At the r2SCAN+rVV10 level, DyGdH<sub>2</sub>I<sub>4</sub> (No. 187) (remark: 4f levels left out) shows an energy above hull of 0.0 meV/atom, a density of 6.46 g/cm³ and a net moment without the 4f moments of Dy of 0.00 μB per formula unit.
According to r2SCAN meta-GGA, Co<sub>5</sub>Ir<sub>4</sub>Rh (No. 2) has a shear modulus of 143 GPa, a Young's modulus of 361 GPa, a Poisson ratio of 0.26, a density of 15.3 g/cm³, a hydrostatic bulk modulus of 252 GPa and a universal anisotropy index of 0.81.
At the r2SCAN meta-GGA level, Co<sub>4</sub>Fe<sub>3</sub> (No. 160) shows a magnetisation of 2.35 T and a spin polarisation at Fermi level of -65 %.
According to r2SCAN+rVV10, NaSb<sub>2</sub> (No. 12) has a calculated least direct gap with spin-orbit coupling of 0.43 eV.
According to r2SCAN+U, Eu<sub>2</sub>MgNpO<sub>6</sub> (No. 12) has an electrons per atom (filled shells, Eu 5d) of 1.0, a band centre from the Fermi level (filled shells, Eu 5d) of -4.12 eV, an electrons per atom (filled shells, Eu 4f) of 6.5, a band centre from the Fermi level (filled shells, Eu 4f) of -0.68 eV, an electrons per atom (filled shells, Np 6d) of 1.6 and a band centre from the Fermi level (filled shells, Np 6d) of -4.78 eV.
According to r2SCAN meta-GGA, Cd<sub>3</sub>F<sub>6</sub>S<sub>2</sub>Sn (No. 12) has an energy of formation of -1.98 eV/atom.
At the r2SCAN+rVV10 shifted to the HSE06 gap level, As<sub>2</sub>MnS<sub>4</sub> (No. 12) shows a calculated onset above band gap of 0.24 eV, an onset of direct absorption at 10 per μm of 2.61 eV, a direct absorption at 589 nm of 6.0 per μm and an efficiency of an ideal solar cell 0.5 μm thick by direct absorption of 22.4 %.
According to r2SCAN meta-GGA, Au<sub>2</sub>Ba<sub>3</sub>Sn<sub>4</sub> (No. 12) has an electrons per atom (filled shells, Sn 5p) of 3.4 and a band centre from the Fermi level (filled shells, Sn 5p) of -2.07 eV.